Computed values

| compound | symmetry | case | theory | remark | EA [eV] | experimental value |
|---|---|---|---|---|---|---|
| barium palladium selenide BaPd2Se4 | P2_1/m | (201) surface plane, terminated by Se (out of BaPdSe) over 3 Se, BaPd (out of BaPdSe) and 2 Pd, from the bulk band edges | r2SCAN+rVV10 | - | 4.42 | - |
| Ge7Si25 | P1 | (110) surface plane, terminated by Ge4Si4 over Ge2Si6, from the bulk band edges | HSE06 | - | 4.00 | - |
| SnSO4 | P-1 | (011) surface, ending in Sn over 2 O, from the bulk band edges | HSE06 | - | 1.00 | - |
| Cd8Te7Se | F-43m | (110) surface plane, terminated by Cd4Te4 over Cd4Te3Se, from the bulk band edges | r2SCAN+rVV10 | - | 4.58 | - |
| CuAlSeS | Cc | (11-1) surface, ending in Cu over S, from the bulk band edges | r2SCAN | - | 3.39 | - |
| half-Heusler BiRhZr | - | (110) surface plane, terminated by BiRhZr over BiRhZr, from the bulk band edges | r2SCAN | - | 3.00 | - |
| lanthanum indium oxide LaInO3 | P6_3cm | (21-30) surface plane, terminated by In0.5O (out of LaInO3) over a half-occupied layer of O, LaIn0.5O (out of LaInO), a half-occupied layer of O and LaInO3, from the bulk band edges | r2SCAN | - | 3.04 | - |
| sodium holmium chloride Na3HoCl6 | P2_1/c | (10-1) surface plane, terminated by Cl over Cl and Cl, from the bulk band edges | HSE06 | 4f levels left out | 1.99 | - |
| BaBPO5 | P3121 | (11-20) surface, ending in 2 O over BaP, 2 O and 2 B, from the bulk band edges | HSE06 | - | 0.33 | - |
| copper magnesium oxide CuMgO2 | Cmme | (221) surface plane, terminated by a half-occupied layer of O over a half-occupied layer of Cu, a half-occupied layer of O and Mg2O2, from the bulk band edges | r2SCAN | - | 4.37 | - |
| MoNb15O40F | C2 | (10-1) surface plane, terminated by O over Nb (out of NbO), O, O (out of NbO), Nb (out of NbO), O, O (out of NbO), O, Nb (out of NbO), O, O (out of NbO), O and Nb, from the bulk band edges | r2SCAN | - | 4.29 | - |
| chalcostibite-type CuSbSe2 | - | (001) surface plane, terminated by CuSe over Se, from the bulk band edges | HSE06 | - | 4.69 | CuSbSe2 (Pnma): electron affinity 3.84 eV (hydrazine solution-processed film, from valence band edge plus gap) |
| TeSe2 | C2/m | (111) surface plane, terminated by TeSe2 over TeSe2, from the bulk band edges | HSE06 | - | 4.03 | - |
| ZnBeSi2As4 | I-4 | (101) surface plane, terminated by a half-occupied layer of As over Zn, from the bulk band edges | HSE06 | - | 3.16 | - |
| B2AsP | I-42d | (101) surface, ending in half a plane of B over As, from the bulk band edges | HSE06 | - | 3.54 | - |
| BaLuCuFeO5 | P4mm | (103) surface, ending in O over Cu, half a plane of O and LuO, from the bulk band edges | HSE06 | - | 3.72 | - |
| rubidium manganese telluride Rb2MnTe2 | Ibam | (010) surface plane, terminated by Rb over Te, from the bulk band edges | r2SCAN+rVV10 | - | 1.03 | - |
| CuYOTe | P4/nmm | (101) surface plane, terminated by Y over CuO, from the bulk band edges | r2SCAN | - | 1.60 | - |
| Ca2PO3N | Pnma | (001) surface, ending in Ca over 2 O, from the bulk band edges | HSE06 | - | -1.07 | - |
| SrCoF5 | C2/c | (110) surface, ending in F over F and F, from the bulk band edges | r2SCAN+U | - | 7.72 | - |
| Cu2Al2Te3Se | C2 | (001) surface, ending in Cu over Te, from the bulk band edges | r2SCAN+rVV10 | - | 3.51 | - |
| InRbP2O7 | P2_1/c | (100) surface plane, terminated by O over O and PO, from the bulk band edges | r2SCAN | - | 2.97 | - |
| mercury zinc sulfide HgZnS2 | Cm | (010) surface plane, terminated by HgZnS2 over HgZnS2, from the bulk band edges | r2SCAN | - | 5.02 | - |
| BiZn2SbO6 | R3 | (11-20) surface, ending in O over 2 O and BiZn2Sb, from the bulk band edges | HSE06 | - | 3.65 | - |